1. rhombohedral Ti₁₃Rh₈Al₉ (R3m, rhombohedral): r²SCAN computed electronic band gap 0.00 eV
2. rhombohedral Rb₄IO₆ (R3̄c, rhombohedral): r²SCAN bulk resistivity times mean free path along the axis where the product is largest 292 ×10⁻¹⁶ Ω m², transport spin polarization -100 %